Relaxed structures from a DFT study of SiCl3F adsorbed on Co/Si-terminated CoSi2(110)

They can include metastable forms and reference structures, such as a clean host or a free molecule. Learned potentials proposed many of the starting structures, and made any amorphous part.

A slab (Cl3Co30FSi61), relaxed in rev-vdW-DF2 with the first 54 atoms held:
95
Lattice="11.3475 0 0 -3.7825 10.6985 0 0 0 27.5" pbc="T T F"
Co 0 0 6
Si 6.935 0.446 6
Si 9.456 1.337 6
Co 5.043 1.783 6
Si 0.63 2.229 6
Si 3.152 3.12 6
Co -1.261 3.566 6
Si 5.674 4.012 6
Si 8.195 4.904 6
Co 3.783 5.349 6
Si -0.63 5.795 6
Si 1.891 6.687 6
Co -2.522 7.132 6
Si 4.413 7.578 6
Si 6.935 8.47 6
Co 2.522 8.915 6
Si -1.891 9.361 6
Si 0.63 10.253 6
Si 1.261 0.446 7.891
Co 8.195 0.892 7.891
Si 3.783 1.337 7.891
Si 6.304 2.229 7.891
Co 1.891 2.675 7.891
Si 8.826 3.12 7.891
Si 0 4.012 7.891
Co 6.935 4.458 7.891
Si 2.522 4.904 7.891
Si 5.043 5.795 7.891
Co 0.63 6.241 7.891
Si 7.565 6.687 7.891
Si -1.261 7.578 7.891
Co 5.674 8.024 7.891
Si 1.261 8.47 7.891
Si 3.782 9.361 7.891
Co -0.63 9.807 7.891
Si 6.304 10.253 7.891
Co 0 0 9.783
Si 6.935 0.446 9.783
Si 9.456 1.337 9.783
Co 5.043 1.783 9.783
Si 0.63 2.229 9.783
Si 3.152 3.12 9.783
Co -1.261 3.566 9.783
Si 5.674 4.012 9.783
Si 8.195 4.904 9.783
Co 3.783 5.349 9.783
Si -0.63 5.795 9.783
Si 1.891 6.687 9.783
Co -2.522 7.132 9.783
Si 4.413 7.578 9.783
Si 6.935 8.47 9.783
Co 2.522 8.915 9.783
Si -1.891 9.361 9.783
Si 0.63 10.253 9.783
Co 1.894 2.679 11.607
Co 0.637 6.238 11.607
Co -0.631 9.808 11.611
Si 1.261 0.451 11.691
Co 8.195 0.893 11.68
Si 3.784 1.339 11.695
Si 6.289 2.223 11.693
Si 8.84 3.126 11.691
Si 0 4.012 11.695
Co 6.93 4.458 11.68
Si 2.533 4.906 11.717
Si 5.021 5.785 11.708
Si 7.58 6.688 11.689
Si -1.256 7.577 11.691
Co 5.67 8.02 11.691
Si 1.261 8.468 11.693
Si 3.765 9.362 11.691
Si 6.316 10.258 11.689
Si 6.872 0.426 13.504
Si 9.52 1.358 13.501
Si 5.622 3.985 13.498
Si 8.261 4.922 13.501
Si 4.332 7.561 13.483
Si 7.023 8.498 13.486
Co 0.023 0.013 13.559
Co 5.021 1.777 13.57
Si 0.7 2.257 13.568
Si 3.079 3.077 13.561
Co -1.238 3.574 13.564
Co 3.763 5.339 13.613
Si -0.559 5.818 13.568
Si 1.81 6.67 13.564
Co -2.493 7.135 13.558
Co 2.495 8.91 13.567
Si -1.829 9.385 13.563
Si 0.565 10.232 13.557
Cl 3.584 5.257 16.592
F 6.529 5.147 16.742
Cl 5.559 7.914 17.052
Si 5.326 5.934 17.416
Cl 5.343 5.555 19.406

A slab (Cl3Co30FSi61), relaxed in rev-vdW-DF2 with the first 54 atoms held:
95
Lattice="11.3475 0 0 -3.7825 10.6985 0 0 0 27.5" pbc="T T F"
Co 0 0 6
Si 6.935 0.446 6
Si 9.456 1.337 6
Co 5.043 1.783 6
Si 0.63 2.229 6
Si 3.152 3.12 6
Co -1.261 3.566 6
Si 5.674 4.012 6
Si 8.195 4.904 6
Co 3.783 5.349 6
Si -0.63 5.795 6
Si 1.891 6.687 6
Co -2.522 7.132 6
Si 4.413 7.578 6
Si 6.935 8.47 6
Co 2.522 8.915 6
Si -1.891 9.361 6
Si 0.63 10.253 6
Si 1.261 0.446 7.891
Co 8.195 0.892 7.891
Si 3.783 1.337 7.891
Si 6.304 2.229 7.891
Co 1.891 2.675 7.891
Si 8.826 3.12 7.891
Si 0 4.012 7.891
Co 6.935 4.458 7.891
Si 2.522 4.904 7.891
Si 5.043 5.795 7.891
Co 0.63 6.241 7.891
Si 7.565 6.687 7.891
Si -1.261 7.578 7.891
Co 5.674 8.024 7.891
Si 1.261 8.47 7.891
Si 3.782 9.361 7.891
Co -0.63 9.807 7.891
Si 6.304 10.253 7.891
Co 0 0 9.783
Si 6.935 0.446 9.783
Si 9.456 1.337 9.783
Co 5.043 1.783 9.783
Si 0.63 2.229 9.783
Si 3.152 3.12 9.783
Co -1.261 3.566 9.783
Si 5.674 4.012 9.783
Si 8.195 4.904 9.783
Co 3.783 5.349 9.783
Si -0.63 5.795 9.783
Si 1.891 6.687 9.783
Co -2.522 7.132 9.783
Si 4.413 7.578 9.783
Si 6.935 8.47 9.783
Co 2.522 8.915 9.783
Si -1.891 9.361 9.783
Si 0.63 10.253 9.783
Co 8.193 0.889 11.61
Co 6.932 4.457 11.611
Co 5.671 8.025 11.604
Si 1.248 0.442 11.693
Si 3.8 1.342 11.697
Si 6.301 2.227 11.698
Co 1.895 2.676 11.676
Si 8.824 3.118 11.691
Si -0.012 4.003 11.689
Si 2.543 4.904 11.699
Si 5.039 5.795 11.704
Co 0.633 6.242 11.691
Si 7.562 6.686 11.693
Si -1.277 7.58 11.689
Si 1.278 8.481 11.7
Si 3.776 9.36 11.705
Co -0.627 9.808 11.674
Si 6.306 10.252 11.695
Si 0.574 2.211 13.507
Si 3.204 3.135 13.511
Si -0.724 5.764 13.48
Si 1.967 6.711 13.475
Si -1.942 9.345 13.51
Si 0.676 10.267 13.513
Si 7.001 0.478 13.562
Si 9.391 1.307 13.565
Co 5.062 1.787 13.574
Co 10.063 3.552 13.559
Si 5.742 4.029 13.56
Si 8.13 4.88 13.569
Co 3.806 5.358 13.587
Co 8.798 7.131 13.56
Si 4.494 7.608 13.555
Si 6.865 8.448 13.567
Co 2.543 8.922 13.59
Co 7.547 10.691 13.564
Cl 3.911 5.652 16.894
Cl 2.809 8.81 16.862
Cl 0.634 6.284 17.032
Si 2.48 6.931 17.567
F 2.562 6.976 19.15

A slab (Cl3Co30FSi61), relaxed in rev-vdW-DF2 with the first 54 atoms held:
95
Lattice="11.3475 0 0 -3.7825 10.6985 0 0 0 27.5" pbc="T T F"
Co 0 0 6
Si 6.935 0.446 6
Si 9.456 1.337 6
Co 5.043 1.783 6
Si 0.63 2.229 6
Si 3.152 3.12 6
Co -1.261 3.566 6
Si 5.674 4.012 6
Si 8.195 4.904 6
Co 3.783 5.349 6
Si -0.63 5.795 6
Si 1.891 6.687 6
Co -2.522 7.132 6
Si 4.413 7.578 6
Si 6.935 8.47 6
Co 2.522 8.915 6
Si -1.891 9.361 6
Si 0.63 10.253 6
Si 1.261 0.446 7.891
Co 8.195 0.892 7.891
Si 3.783 1.337 7.891
Si 6.304 2.229 7.891
Co 1.891 2.675 7.891
Si 8.826 3.12 7.891
Si 0 4.012 7.891
Co 6.935 4.458 7.891
Si 2.522 4.904 7.891
Si 5.043 5.795 7.891
Co 0.63 6.241 7.891
Si 7.565 6.687 7.891
Si -1.261 7.578 7.891
Co 5.674 8.024 7.891
Si 1.261 8.47 7.891
Si 3.782 9.361 7.891
Co -0.63 9.807 7.891
Si 6.304 10.253 7.891
Co 0 0 9.783
Si 6.935 0.446 9.783
Si 9.456 1.337 9.783
Co 5.043 1.783 9.783
Si 0.63 2.229 9.783
Si 3.152 3.12 9.783
Co -1.261 3.566 9.783
Si 5.674 4.012 9.783
Si 8.195 4.904 9.783
Co 3.783 5.349 9.783
Si -0.63 5.795 9.783
Si 1.891 6.687 9.783
Co -2.522 7.132 9.783
Si 4.413 7.578 9.783
Si 6.935 8.47 9.783
Co 2.522 8.915 9.783
Si -1.891 9.361 9.783
Si 0.63 10.253 9.783
Co 1.888 2.67 11.607
Co 0.63 6.24 11.61
Co -0.636 9.808 11.608
Si 1.251 0.443 11.716
Co 8.199 0.892 11.691
Si 3.78 1.336 11.694
Si 6.289 2.228 11.69
Si 8.839 3.131 11.69
Si 0 4.012 11.693
Co 6.934 4.46 11.678
Si 2.522 4.9 11.693
Si 5.029 5.792 11.691
Si 7.582 6.69 11.693
Si -1.263 7.578 11.695
Co 5.677 8.027 11.681
Si 1.257 8.47 11.691
Si 3.77 9.355 11.689
Si 6.328 10.257 11.707
Si 6.846 0.417 13.484
Si 9.534 1.372 13.478
Si 5.613 3.992 13.503
Si 8.255 4.922 13.505
Si 4.344 7.555 13.499
Si 6.995 8.478 13.497
Co 0.022 0.005 13.61
Co 5.016 1.778 13.562
Si 0.704 2.271 13.566
Si 3.081 3.096 13.567
Co -1.237 3.578 13.565
Co 3.76 5.34 13.562
Si -0.566 5.822 13.559
Si 1.828 6.66 13.562
Co -2.5 7.14 13.571
Co 2.496 8.905 13.558
Si -1.81 9.376 13.562
Si 0.56 10.228 13.572
Cl 0.156 0.048 16.612
F 5.346 8.999 16.704
Cl 8.366 1.131 17.02
Si 5.886 10.321 17.398
Cl 6.044 9.985 19.389

A slab (Cl3Co30FSi61), relaxed in rev-vdW-DF2 with the first 54 atoms held:
95
Lattice="11.3475 0 0 -3.7825 10.6985 0 0 0 27.5" pbc="T T F"
Co 0 0 6
Si 6.935 0.446 6
Si 9.456 1.337 6
Co 5.043 1.783 6
Si 0.63 2.229 6
Si 3.152 3.12 6
Co -1.261 3.566 6
Si 5.674 4.012 6
Si 8.195 4.904 6
Co 3.783 5.349 6
Si -0.63 5.795 6
Si 1.891 6.687 6
Co -2.522 7.132 6
Si 4.413 7.578 6
Si 6.935 8.47 6
Co 2.522 8.915 6
Si -1.891 9.361 6
Si 0.63 10.253 6
Si 1.261 0.446 7.891
Co 8.195 0.892 7.891
Si 3.783 1.337 7.891
Si 6.304 2.229 7.891
Co 1.891 2.675 7.891
Si 8.826 3.12 7.891
Si 0 4.012 7.891
Co 6.935 4.458 7.891
Si 2.522 4.904 7.891
Si 5.043 5.795 7.891
Co 0.63 6.241 7.891
Si 7.565 6.687 7.891
Si -1.261 7.578 7.891
Co 5.674 8.024 7.891
Si 1.261 8.47 7.891
Si 3.782 9.361 7.891
Co -0.63 9.807 7.891
Si 6.304 10.253 7.891
Co 0 0 9.783
Si 6.935 0.446 9.783
Si 9.456 1.337 9.783
Co 5.043 1.783 9.783
Si 0.63 2.229 9.783
Si 3.152 3.12 9.783
Co -1.261 3.566 9.783
Si 5.674 4.012 9.783
Si 8.195 4.904 9.783
Co 3.783 5.349 9.783
Si -0.63 5.795 9.783
Si 1.891 6.687 9.783
Co -2.522 7.132 9.783
Si 4.413 7.578 9.783
Si 6.935 8.47 9.783
Co 2.522 8.915 9.783
Si -1.891 9.361 9.783
Si 0.63 10.253 9.783
Co 1.894 2.676 11.611
Co 0.633 6.244 11.61
Co -0.628 9.807 11.604
Si 1.264 0.446 11.693
Co 8.193 0.892 11.691
Si 3.787 1.338 11.705
Si 6.282 2.229 11.7
Si 8.838 3.13 11.689
Si 0.002 4.014 11.691
Co 6.931 4.457 11.674
Si 2.525 4.905 11.698
Si 5.027 5.79 11.697
Si 7.578 6.69 11.693
Si -1.262 7.579 11.695
Co 5.671 8.022 11.675
Si 1.266 8.47 11.704
Si 3.766 9.35 11.698
Si 6.32 10.252 11.689
Si 6.858 0.421 13.474
Si 9.55 1.368 13.479
Si 5.625 3.999 13.512
Si 8.249 4.92 13.508
Si 4.364 7.562 13.511
Si 6.988 8.487 13.508
Co 0.028 0.002 13.56
Co 5.02 1.775 13.59
Si 0.696 2.254 13.57
Si 3.082 3.103 13.56
Co -1.238 3.581 13.559
Co 3.764 5.344 13.574
Si -0.566 5.825 13.564
Si 1.826 6.655 13.562
Co -2.503 7.139 13.564
Co 2.5 8.909 13.587
Si -1.821 9.382 13.568
Si 0.55 10.221 13.555
Cl 4.892 1.537 16.839
Cl 2.237 9.084 16.889
Cl 8.172 0.935 17.018
Si 6.328 0.283 17.553
F 6.232 0.276 19.136

A slab (Cl3Co30FSi61), relaxed in rev-vdW-DF2 with the first 54 atoms held:
95
Lattice="11.3475 0 0 -3.7825 10.6985 0 0 0 27.5" pbc="T T F"
Co 0 0 6
Si 6.935 0.446 6
Si 9.456 1.337 6
Co 5.043 1.783 6
Si 0.63 2.229 6
Si 3.152 3.12 6
Co -1.261 3.566 6
Si 5.674 4.012 6
Si 8.195 4.904 6
Co 3.783 5.349 6
Si -0.63 5.795 6
Si 1.891 6.687 6
Co -2.522 7.132 6
Si 4.413 7.578 6
Si 6.935 8.47 6
Co 2.522 8.915 6
Si -1.891 9.361 6
Si 0.63 10.253 6
Si 1.261 0.446 7.891
Co 8.195 0.892 7.891
Si 3.783 1.337 7.891
Si 6.304 2.229 7.891
Co 1.891 2.675 7.891
Si 8.826 3.12 7.891
Si 0 4.012 7.891
Co 6.935 4.458 7.891
Si 2.522 4.904 7.891
Si 5.043 5.795 7.891
Co 0.63 6.241 7.891
Si 7.565 6.687 7.891
Si -1.261 7.578 7.891
Co 5.674 8.024 7.891
Si 1.261 8.47 7.891
Si 3.782 9.361 7.891
Co -0.63 9.807 7.891
Si 6.304 10.253 7.891
Co 0 0 9.783
Si 6.935 0.446 9.783
Si 9.456 1.337 9.783
Co 5.043 1.783 9.783
Si 0.63 2.229 9.783
Si 3.152 3.12 9.783
Co -1.261 3.566 9.783
Si 5.674 4.012 9.783
Si 8.195 4.904 9.783
Co 3.783 5.349 9.783
Si -0.63 5.795 9.783
Si 1.891 6.687 9.783
Co -2.522 7.132 9.783
Si 4.413 7.578 9.783
Si 6.935 8.47 9.783
Co 2.522 8.915 9.783
Si -1.891 9.361 9.783
Si 0.63 10.253 9.783
Co 8.196 0.89 11.611
Co 6.928 4.46 11.608
Co 5.67 8.019 11.607
Si 1.249 0.44 11.689
Si 3.8 1.336 11.691
Si 6.304 2.23 11.693
Co 1.895 2.678 11.691
Si 8.821 3.122 11.691
Si -0.015 4.011 11.689
Si 2.543 4.913 11.707
Si 5.033 5.793 11.716
Co 0.635 6.24 11.68
Si 7.564 6.687 11.695
Si -1.275 7.573 11.692
Si 1.276 8.476 11.693
Si 3.781 9.36 11.695
Co -0.63 9.806 11.679
Si 6.304 10.248 11.691
Si 0.541 2.2 13.486
Si 3.235 3.139 13.481
Si -0.697 5.776 13.5
Si 1.944 6.713 13.498
Si -1.954 9.341 13.502
Si 0.692 10.272 13.505
Si 7 0.467 13.557
Si 9.393 1.313 13.564
Co 5.07 1.788 13.566
Co 10.058 3.563 13.558
Si 5.754 4.029 13.566
Si 8.124 4.881 13.568
Co 3.802 5.36 13.61
Co 8.803 7.125 13.564
Si 4.486 7.621 13.562
Si 6.865 8.441 13.568
Co 2.544 8.921 13.571
Co 7.542 10.685 13.559
Cl 3.95 5.435 16.618
F 1.001 5.407 16.718
Cl 2.092 2.689 17.049
Si 2.228 4.679 17.413
Cl 2.158 5.058 19.402
